DFT results

1. RbBaPS4 (Pnma, #62): DD-RSH-CAM with spin-orbit coupling theoretical bandgap difference (lowest direct − fundamental, DD-RSH-CAM) 0.03 eV
2. GaAlAs2 (R3m, #160): DD-RSH-CAM with spin-orbit coupling theoretical bandgap difference (lowest direct − fundamental, DD-RSH-CAM) 0.02 eV
3. KAlSi3O8 (Cm, #8): DD-RSH-CAM theoretical bandgap difference (lowest direct − fundamental, DD-RSH-CAM) 0.03 eV
4. double perovskite Na2LiAlH6: DD-RSH-CAM theoretical bandgap difference (lowest direct − fundamental, DD-RSH-CAM) 0.08 eV
5. RaCaI4 (P2/c, #13): DD-RSH-CAM with spin-orbit coupling theoretical bandgap difference (lowest direct − fundamental, DD-RSH-CAM) 0.00 eV
6. NaAgS (Cmcm, #63): DD-RSH-CAM with spin-orbit coupling theoretical bandgap difference (lowest direct − fundamental, DD-RSH-CAM) 0.79 eV
7. K2MgCl4 (I4/mmm, #139): DD-RSH-CAM theoretical bandgap difference (lowest direct − fundamental, DD-RSH-CAM) 0.26 eV
8. TeO2 (P3121, #152): DD-RSH-CAM with spin-orbit coupling theoretical bandgap difference (lowest direct − fundamental, DD-RSH-CAM) 0.14 eV